With harmonic transition-state theory on r²SCAN+rVV10//rev-vdW-DF2, we obtain for AlH₃I* → AlH₃* + I* on Al/Cu-terminated θ-CuAl₂(101) (remark: the same calculation in rev-vdW-DF2 missed its lab check on barriers) a log₁₀ of the forward rate constant kf (s⁻¹) at 200 °C of 9.9, a log₁₀ of the forward rate constant kf (s⁻¹) at 300 °C of 10.4, a log₁₀ of the forward rate constant kf (s⁻¹) at 400 °C of 10.7 and a log10 kb (s⁻¹ per site, unit coverages) at 300 °C of 8.1.

Calculations on a Si atom (bonded to 3 I, and to O of the surface) of intact adsorbed SiI4 on hydroxylated monoclinic HfO₂(1̄11) surface (2.3 terminal OH/nm², 2.3 bridging OH/nm²) (0.76 nm⁻² coverage) with r²SCAN+rVV10 (remark: partly dissociated, with a bond stretched by over 18%; at best metastable, as a reacted form is lower) yield a minimum bond distance r_min(Si–I) of 2.45 angstrom, a longest Si–I bond length of 2.61 angstrom, a Si(adsorbate)-O(surface) bond distance of 1.69 angstrom and a z − z(top heavy atom of the adsorbate-free surface) of 1.7 angstrom.

With rev-vdW-DF2, we obtain for Zr(CH3)Cp adsorbed on Al-terminated D023-ZrAl3(110) a total net Bader charge summed over the adsorbate atoms of 0.03 e, a work function shift on adsorption at 1 adsorbate per 1.47 nm² of -0.41 eV and a wavenumber of the stiffest harmonic adsorbate mode of 3152 cm-1.

Calculations on an O atom (bonded to 4 In; 2.75 Å from the defect) at an O vacancy holding one H (charge +1; as H on metal; the missing O was bonded to 1 In and 2 Ga; nearest metals Ga at 1.6 Å, In at 2.5 Å, Ga at 2.8 Å, Ga at 2.8 Å and In at 3.2 Å) in amorphous phase of In-Ga-Zn-O with 2:3:1 cation stoichiometry with HSE06 on r²SCAN geometries (remark: such values missed their lab check; a learned potential made the glass; includes a lasting rearrangement of the glass) yield a ¹⁷O quadrupolar coupling constant C_Q of 1.35 MHz.

Calculations on aqueous [MoO(H2PO4)(OH)2(H2O)2] (distorted octahedral, doublet, ligand bound by 1 phosphoryl O, protonated at phosphoryl O ×2; ligand, in any protonation state: phosphate) with B3LYP-D4/C-PCM with no outer waters yield a bond length Mo–O(phosphoryl) of 2.053 angstrom, a Mo–O(oxo) bond distance of 1.681 angstrom, a d_min(Mo–OH) of 1.929 angstrom, a longest Mo–OH bond of 1.949 angstrom, a shortest Mo–O(aqua) bond length of 2.173 angstrom and a longest Mo–OH2 bond length of 2.424 angstrom.

Calculations on gaseous Sb(NMe2) (name: (dimethylamido)antimony) with binary-encounter-Bethe (BEB) theory on Hartree-Fock orbitals with an ωB97M-V threshold (remark: this method missed its lab check; a ground state's spin is unsure) yield a peak total electron-impact ionisation cross-section of 12.6 Å².

Calculations on S on P's site next to a vacancy of In in zinc-blende InP (space group F-43m) (charge 0, spin 1, about Cs symmetry, nucleus: P with 4 In at 2.56 Å, 4.05 Å from the atom with the most spin, mean of 2 alike) with PBEsol on HSE06 geometries (remark: the ground state is unsure) yield a spin-up minus spin-down electron count in the atom's Voronoi cell of 0.051 electrons.

Calculations on gaseous SnHCl2 (name: dichlorohydridotin) with binary-encounter-Bethe (BEB) theory on G0W0 levels//ωB97X-D3(BJ) (remark: this method missed its lab check) yield a peak total electron-impact ionisation cross-section of 11.5 Å².